crystal & symmetry & functional & density [g/cc] & decomposition energy ΔEd (compound minus competing phases) [meV per atom] & atomization energy per atom [eV/atom] & D(EF) [per eV per atom] \\
\hline
Mg2PtGa & Fm-3m & r2SCAN meta-GGA & 7.85 & 193 & 3.50 & 0.32 \\